r2SCAN predicts that the (001) surface plane of tetragonal AlAgV in P4/nmm, no. 129 has a γ_surf of 1.24 J/m².
r2SCAN gives the (10-11) surface plane of hexagonal AlNi3GdB in P6/mmm, no. 191 a γ_surf of 1.69 J/m².